Q: What does HSE06 hybrid DFT give for substitutional F at the O site in a-InGaZnO with In:Ga:Zn = 2:1:2 (where the host O had one 1.90 Å bond to Ga and two bonds to In of 2.04 and 2.11 Å) (remark: a learned potential made the glass; not checked against measurements; one site in one model)?
A: The Fermi level, counted upwards from the conduction band minimum, at which the ion takes two electrons and parts into a neutral O vacancy and a distant ion (charge +1) is 0.50 eV.